Calculated properties

optB88-vdW gives orthorhombic V2TiZrN4 (space group No. 47) a density of states within about 0.2 eV of the Fermi energy of 0.671 states/eV per atom. PBEsol+DMFT gives orthorhombic MoP (space group No. 62) a largest paramagnetic-state d-shell local moment at long times of 0.113 μ_B, a max. instantaneous d moment of 1.737 μ_B and a quasiparticle mass renormalization of 1.121. LDA predicts that tetragonal Na2RbBN2 (space group No. 139) (lattice fixed to that of KNa2BN2) has a computed lowest direct bandgap of 2.915 eV. rVV10 predicts that monoclinic In2Gd2Se5S (space group No. 8) (remark: without LO-TO splitting) has a top zone-centre optical mode of 257 cm-1.